Simulation summary

Q: What does PBEsol give for strontium-doped tetragonal Hf0.25Zr0.75O2 (space group P42/nmc) with Sr on 3.12% of its cation sites and compensating vacancies on 1.56% of its O sites (0 GPa, Zr24Hf7SrO63 quasirandom supercell, single configuration) (remark: the same calculation in r2SCAN+rVV10 missed its lab check)?
A: The energy relative to the polar Pca21 phase is 22.2 meV per formula unit.